DFT results

Task: estimate the rev-vdW-DF2 result for CH3CCHCCH adsorbed on the Mo(321) surface.
Answer: d_min(C–Mo), adsorbate C to surface Mo 2.11 Å and longest C-C bond length in the adsorbate 1.51 Å

Task: estimate the PBEsol ΔSCF on r²SCAN+rVV10 geometries result for a C atom (bonded to 2 H, O and C; one of 4 alike) of intact adsorbed Hf(OEt)4 on hydroxylated α-Al2O3(0001), with 15.3 bridging OH per nm² (coverage 0.73 per nm²) (remark: its lab check passed, but had no case like this).
Answer: E_B(C 1s) (adsorbate-free surface E_vac = 0, calibrated to one experimental line) 290.92 eV

Task: estimate the harmonic transition-state theory on rev-vdW-DF2 result for the reaction CH2NH* → CH2N* + H* on Ni/Si-terminated NiSi(010) (axes b < a < c) (remark: this method missed its lab check on barriers).
Answer: log10(k_f/s⁻¹) at 200 °C -2.9, log10(k_f/s⁻¹) at 300 °C -0.1, log10(k_f/s⁻¹) at 400 °C 1.9, log10(k_rev/s⁻¹) at 300 °C, per site at unit coverages 3.2 and log10 of the reaction probability per gas-surface collision at 300 °C 0.0

Q: What does LAK give for Pd4La3Si4 [Immm] (structure optimized with r2SCAN, axes chosen so that c > b > a)?
A: The a-axis ρ₀λ figure of merit in the constant-mean-free-path approximation is 14.1 ×10⁻¹⁶ Ω m², the ρ₀λ product along b (constant mean free path approximation) is 15.8 ×10⁻¹⁶ Ω m², the c-axis ρ₀λ figure of merit in the constant-mean-free-path approximation is 30.4 ×10⁻¹⁶ Ω m² and the resistivity scaling figure of merit ρλ (constant-λ approximation, from orientation-averaged σ) is 17.9 ×10⁻¹⁶ Ω m².

Task: estimate the transition-state theory on rev-vdW-DF2//r²SCAN+rVV10 (no better than guessing on published processes) result for the initial uptake of bis(ethylcyclopentadienyl)ruthenium after the inhibitor aniline (100 Pa; a full layer wherever it stays) on bare ruthenium(0001) versus amorphous Ta2O5, OH coverage 4.7 nm⁻² (precursor gas at 10 Pa) (remark: this method missed its lab check on sticking probabilities; first steps on ideal surfaces, not a film's selectivity; one patch of a glass that a learned potential made; the slab has a lower form; this approach missed its lab check on selectivity; uptake on Ru(0001) may be too high; uptake on Ta2O5 is rough).
Answer: log10(R_Ru(0001)/R_Ta2O5) for uptake at 150 °C 45.0, log10(R_Ru(0001)/R_Ta2O5) for uptake at 250 °C 37.6 and log10(R_Ru(0001)/R_Ta2O5) for uptake at 350 °C 32.4

Task: estimate the r²SCAN result for MoSi2 [I4/mmm] (C11b, shear along [1-11] on (110) superimposed on a constant 4 GPa hydrostatic pressure, remaining stresses relaxed, stress and strain zeroed at the hydrostatic state).
Answer: ρv² of the slowest elastic wave under 21% shear strain 52.8 GPa

Q: What does RPBE//r²SCAN+rVV10 give for the reaction O-H* + Hf(MeCp)2Me(OMe) → O-Hf(MeCp)Me(OMe)* + MeCpH (first ligand exchange) on hydroxylated monoclinic-phase HfO2 (-111), OH site density 2.3 per nm² terminal plus 2.3 per nm² bridging (A = 1.31 nm² per surface cell) (remark: not checked against measurements)?
A: The pre-reaction adsorption energy, negative when bound is 1.45 eV, the reaction energy from separated reactants to separated products is -0.25 eV, the energy of the separated products relative to the separated reactants, at the best site found is -0.69 eV, the energy of the adsorbed products relative to the separated reactants, before desorption is -0.05 eV and the desorption energy of the volatile product is -0.20 eV.

Task: estimate the PBEsol ΔSCF on r²SCAN+rVV10 geometries result for a Ta atom (in Cl2Ta; bonded to 2 Cl, and to 3 O of the surface) of the adsorbed product of the step O-H* + (O)2TaCl3* → (O)3TaCl2* + HCl (earlier: TaCl5 binds at O-H and loses Cl as HCl, then the grafted group loses Cl as HCl to another O-H) on amorphous SiO2 with 4.1 OH per nm² (coverage 0.69 per nm²) (remark: its lab check passed, but had no case like this; one small patch, and a learned potential made the glass; the surface is metastable, as it has a lower form; its calibration, in a metal, may not carry over; the product may have lower forms; less sure for a transition metal in a compound).
Answer: E_B(Ta 4f7/2) (adsorbate-free surface E_vac = 0, calibrated to one experimental line) 32.63 eV

Task: estimate the LAK on r²SCAN geometries result for an O atom (bonded to 1 In, 1 Ga and 2 Zn; 2.75 Å from the defect) at interstitial H (charge +1; as a hydroxyl; nearest metals Ga at 2.4 Å, Zn at 2.4 Å, Zn at 2.5 Å, Zn at 2.8 Å and Ga at 2.9 Å) in amorphous InGaZnO4 (remark: such values missed their lab check; a learned potential made the glass).
Answer: ¹⁷O NMR quadrupolar coupling parameter C_Q 2.12 MHz

Task: estimate the r²SCAN+rVV10 result for Fe substitutional at the S site of freestanding single-layer 2H-WS2 (remark: such values missed their lab check).
Answer: transition level ε(+/0) measured from the VBM 0.63 eV, transition level ε(+/0) measured down from the CBM 1.34 eV, absolute (+1/0) transition level (vacuum level = 0) -5.32 eV, transition level ε(0/−) measured from the VBM 1.93 eV, transition level ε(0/−) measured down from the CBM 0.04 eV and absolute (0/-1) transition level (vacuum level = 0) -4.02 eV

Q: What does B2GP-PLYP-D3(BJ)//ωB97X-D3(BJ) give for cleavage of the YCl3–NH3 bond in gas-phase YCl3(NH3) (remark: not checked against measurements)?
A: The bond dissociation energy at 0 K is 1.52 eV.

Q: What does B3LYP-D4/C-PCM with no outer waters give for aqueous [AgI(H2O)] (linear, singlet)?
A: The Ag–I bond length is 2.643 Å and the Ag–OH₂ distance is 2.226 Å.

Q: What does r²SCAN-D4//ωB97X-D3(BJ) give for gaseous CrBr⁻ (septet, anion of: chromium monobromide) (remark: the quintet is spin-contaminated, so the true gap may differ much; a ground state's spin is unsure)?
A: The electronic energy difference E(quintet) − E(septet) is 0.44 eV.

Q: What does ωB97M-V/SMD//B3LYP-D4 give for the second intermediate in the aqueous cleavage of the Si-N bond of Si(NH2)2F-NHSiH3 (a cluster model of silicon nitride) by OH⁻ with N(CH3)4⁺ (3 further explicit waters, etchant at 1 mol/L, its parts already together, associative path; at this point: adduct)?
A: The WBI(Si–N_leaving) is 0.41, the IAO-derived charge of the silicon center is 1.80 e, the q_IAO(leaving N) is -0.96 e and the Wiberg bond order of the new Si–O bond is 0.67.

Q: What does HSE give for amorphous indium gallium zinc oxide (In:Ga:Zn = 1:2:1 in atomic ratio) with interstitial oxygen (at a site where it rests at charge 0 as a peroxide ion, with O bonded to Ga at 1.91 Å, Zn at 1.94 Å, and O bonded to Ga at 1.87 Å) (remark: a learned potential made the glass; not checked against measurements, and a related check on crystals missed; a single hole may be bound too weakly; one site in one model)?
A: The effective correlation energy U_eff is -0.45 eV.

Q: What does r²SCAN + T-matrix and Boltzmann transport give for Ru_Si in 4H-SiC (4H, Si(h) site, neutral defects at 1×10²⁰ cm⁻³, directionally averaged) (remark: this method missed its lab check)?
A: The phonon thermal conductivity degradation (T = 300 K) is 59 % and the increase in thermal resistivity at 300 K is 3.4 m K/kW.

Q: What does DD-r²SCAN give for C on Si's site next to interstitial O in β-Si3N4 [P63/m] (in its lowest form at each charge) (remark: not checked against measurements)?
A: The V_rel (q = -2, E_F = VBM) is 3.2 Å^3, the relaxation volume at charge -2, Fermi level at the bottom of the conduction band is -1.4 Å^3, the dE_f/dε_∥ ((001) biaxial strain, tension positive, charge state -2, E_F = E_VBM) is -129 meV/%, the lowest slope of formation energy vs. tensile strain among defect orientations, uniaxial stress along [100], charge -2, Fermi level at the valence band maximum is -96 meV/% and the formation energy change per unit tensile strain under [100] uniaxial stress, highest value over orientations, q = -2, E_F at the valence band maximum is -2 meV/%.

Q: What does B3LYP-D4/C-PCM with no outer waters give for [Sb(H3SiO4)(OH)2(H2O)] dissolved in water (seesaw, singlet, ligand bound by 1 O, protonated at O ×3; ligand, in any protonation state: silicate)?
A: The O–H bond length of the H with the most positive partial charge is 0.971 Å, the ZPE correction is 256.4 kJ/mol and the coordination number of antimony is 4.

Task: estimate the HSE06+rVV10 on r²SCAN+rVV10 geometries result for lone copper atom on a free-standing one-layer InSe membrane with one missing Se atom in the top face (remark: not checked against measurements; a trap on the path costs more to leave; from below, a trap on the path costs more to leave; leaving the opening costs more).
Answer: out-of-plane diffusion barrier across the sheet from the top side, from the landing site 0.70 eV and bottom-to-top penetration barrier (E_b) from the as-landed adsorbed state 0.43 eV

Task: estimate the r²SCAN on r²SCAN+rVV10 geometries result for a surface W atom (bonded to 10 W, and to Si of the adsorbate; level with the adsorbate-free surface's top heavy atom) beside reacted Si2Cl6 (split into ClSi (on W), Cl2Si (on W) and 3 × Cl (on W)) on pristine W(110) (θ = 0.88 nm⁻²) (remark: other products may be lower).
Answer: Bader effective charge of tungsten in the ground state 0.00 e and atoms-in-molecules (AIM) charge on W with the core vacancy present and its charge counted -0.65 e

Task: estimate the ωB97M-V/C-PCM//B3LYP-D4 result for the aqueous cleavage of the Si-Si bond of Si(OSiH3)3-SiH3 (a cluster model of silicon under its native oxide) by OH⁻ (3 further explicit waters, etchant at 1 mol/L, associative path) (remark: this method missed its lab check).
Answer: Gibbs free energy barrier at 25 °C (largest rise from the reactants or any preceding minimum) 48.0 kJ/mol and log10 of the pseudo-first-order Eyring rate constant per bond in s⁻¹ at 25 °C and 1 mol/L etchant 4.4

Task: estimate the GGA-PBEsol result for randomly placed Hf vacancies in HfN [Fm-3m] (2.9 per 100 lattice sites, or 6% of the Hf sites).
Answer: RMS atomic displacement from lattice sites 0.06 Å and largest principal strain against the perfect crystal at equal volume (in any cell, uncertain by up to 2 points) 0.2 %

Q: What does ωB97M-V//ωB97X-D3(BJ) give for gaseous Pt(allyl)2 (name: bis(allyl)platinum)?
A: The change in cation energy upon geometry optimization from the neutral structure is -0.35 eV.

Q: What does LAK on r²SCAN geometries give for a Zn atom (bonded to 4 O; 3.84 Å from the defect) at an O vacancy (charge +2; the missing O was bonded to 2 In and 2 Zn; nearest metals Zn at 2.0 Å, In at 2.4 Å, In at 2.4 Å, Zn at 3.0 Å and Ga at 3.4 Å) in amorphous In-Ga-Zn oxide (In:Ga:Zn = 1:1:2) (remark: such values missed their lab check; a learned potential made the glass; includes a lasting rearrangement of the glass)?
A: The C_Q(⁶⁷Zn) is -10.4 MHz.

Q: What does r²SCAN with HSE06 band edges give for Sb_Ga in Al7GaN8 [Cm] (atomically ordered alloy, growth limit most favourable to defect formation, antimony and gallium chemical potentials of -0.2 and -0.27 eV, respectively, measured from the elements) (remark: not checked against measurements)?
A: The defect formation energy at the valence band maximum (q = +1) is 2.15 eV, the defect formation energy at the valence band maximum (q = 0) is 5.50 eV, the defect formation energy at the valence band maximum (q = -1) is 10.22 eV, the defect formation energy at the valence band maximum (q = -2) is 15.21 eV and the defect formation energy at the valence band maximum (q = -3) is 20.80 eV.

Task: estimate the rev-vdW-DF2 result for the reaction C6H6* → cyclo[CCHCHCHCHCH]* + H* on Si-terminated C49-TiSi2(021) (axes a < c < b) (remark: this method missed its lab check).
Answer: intrinsic activation energy of the surface step, from the adsorbed reactant 1.11 eV and energy of the activated complex relative to the reactant in the gas phase 0.62 eV

Q: What does RPBE//rev-vdW-DF2 give for Al(CH3)* on Ru(10-15) (in-plane cell area 1.35 nm²) (remark: not checked against measurements)?
A: The average formation energy per adsorbed species at 0.7 per square nanometre, referred to solid aluminum and the gases CH4 and H2 is -1.24 eV, the average formation energy per adsorbed species at 3.0 per square nanometre, referred to solid aluminum and the gases CH4 and H2 is -1.06 eV, the average formation energy per adsorbed species at 4.4 per square nanometre, referred to solid aluminum and the gases CH4 and H2 is -0.99 eV, the average formation energy per adsorbed species at 8.9 per square nanometre, referred to solid aluminum and the gases CH4 and H2 is -0.53 eV and the average formation energy per adsorbed species at 11.8 per square nanometre, referred to solid aluminum and the gases CH4 and H2 is -0.15 eV.

Q: What does rev-vdW-DF2 give for CH3CH2CH2CH3(a) → CH3CH2CH2CH2(a) + H(a) on NiAl(110)-Al/Ni (remark: this method missed its lab check)?
A: The intrinsic activation energy of the surface step, from the adsorbed reactant is 1.34 eV and the energy of the activated complex relative to the reactant in the gas phase is 0.99 eV.

Task: estimate the DFT-LDA result for the anatase polymorph of TiO2 ((112) epilayer, biaxial strain -1%, SG C2/c, parent anatase axes, a ≤ b, single domain, T = 0 K, const. strain) (remark: the same calculation in r2SCAN+rVV10 missed its lab check).
Answer: large-signal out-of-plane permittivity over ±1 MV/cm 49.0, P_ind normal to the film (E = 1 MV/cm) 4.25 μC/cm² and out-of-plane W_st at 1 MV/cm 2.12 J/cm³

Q: What does r²SCAN+rVV10 give for polar orthorhombic (Pca2_1) HfO2, Al on 12.5% of cation sites, Ti on 6.25% of cation sites, compensating O vacancies on 3.12% of O sites (zero external stress, single Hf26Al4Ti2O62 SQS cell, concerted ferroelectric switching via tetragonal geometry) (remark: the polar phase is strongly distorted; includes an atom's hop to another site; the tetragonal structure is distorted)?
A: The cell volume per cation at the saddle point is 32.06 Å^3 and the calculated band gap (at the transition state) is 3.29 eV.

Task: estimate the optB88-vdW//rev-vdW-DF2 result for the reaction Ti(N(CH3)2)4(g) + 7/2 [AlH(CH3)2]2(g) → TiAl2(s) + 4 Al(N(CH3)2)(CH3)2(g) + AlH2(CH3)(g) + 5 CH4(g) (remark: this method missed its lab check, putting depositions too far uphill).
Answer: reaction energy without zero-point or thermal corrections -0.73 eV, Gibbs free energy change at 200 °C for gaseous reactants and products each at 1 bar -3.76 eV, Gibbs free energy change at 300 °C for gaseous reactants and products each at 1 bar -4.43 eV and Gibbs free energy change at 400 °C for gaseous reactants and products each at 1 bar -5.07 eV

Q: What does PBE0-D3(BJ) give for the gas-phase reaction BiH2(SiH3) → BiH2 + SiH3?
A: The r(Bi-Si), leaving ligand, reactant geometry is 2.657 Å, the overall Wiberg-Mayer bond order between the leaving ligand and the rest of the complex is 1.01, the relaxed force constant of the breaking bond is 125 N/m, the Bader fragment charge of the leaving ligand before dissociation is 0.01 e and the D_e (frozen fragment geometries) is 235 kJ/mol.